Task: estimate the DFT-LDA result for RbCuMnTe₂ in #119.
Answer: maximum spin magnetic moment on a single atom 4.006 μB

Q: What does BEEF-vdW give for TaMoN₂ in #25 (Pmm2 chemical order, 17% hetero-pairs)?
A: The computed bandgap is 0.0 eV.